| compound | space group | functional | remark | shear modulus (Hill average) [GPa] | Young's modulus (Hill average) [GPa] | Poisson's ratio (Hill average) | longitudinal speed of sound in a polycrystal [km/s] | transverse speed of sound in a polycrystal [km/s] | elastic Debye temperature [K] |
|---|---|---|---|---|---|---|---|---|---|
| CaLaGeSn | Amm2 | PET-MAD-S 1.6 (machine-learned potential) | - | 30.14 | 75.32 | 0.249 | 4.109 | 2.374 | 256.1 |
| BiFeCa2O6 | C2/m, no. 12 | PET-OMat-S (machine-learned potential) | not the ground state | 55.73 | 146.0 | 0.310 | 5.998 | 3.147 | 445.5 |